formula & system & method & remark & result \\
\hline
a-InGaO (In:Ga = 1:5) & O atom (bonded to 3 Ga; 3.99 Å from the defect) at interstitial H (charge +1; as a hydroxyl; nearest metals Ga at 2.5 Å, Ga at 2.6 Å, In at 2.8 Å, Ga at 2.8 Å and In at 2.9 Å) & LAK on r²SCAN geometries & such values missed their lab check; a learned potential made the glass & quadrupole coupling C_Q of ¹⁷O 6.26 MHz \\
gas-phase dissociative electron attachment e⁻ + AsMe2(NEtMe) → AsMe(NEtMe)⁻ + CH3 & - & CCSD(T)//ωB97X-D3(BJ) & not checked against measurements & thermochemical threshold energy at 0 K 1.84 eV \\
amorphous HfO2 with 6.7 F per nm² & Al atom (bonded to 2 C and Cl, and to O of the surface) of intact adsorbed AlMe2Cl, coverage 0.84 per nm² & r²SCAN ΔSCF on r²SCAN+rVV10 geometries & its lab check passed, but had no case like this; one small patch, and a learned potential made the glass; the surface is metastable, as it has a lower form; its calibration, in a metal, may not carry over & core-level Al 2p3/2 binding energy (from the vacuum level of the adsorbate-free surface, calibrated to one measured line) 78.84 eV \\
CuAu-type InGaAs$_{2}$ & C$_\text{As}$-C$_\text{As}$, In and Ga in alternate (001) planes (the real alloy is mostly random), charge +2, C1 symmetry, local vibrational mode: the 2nd highest of 4 found about its light atoms & RPBE at r²SCAN's lattice & - & harmonic wavenumber (64-site cell, one k-point) 407 cm-1 \\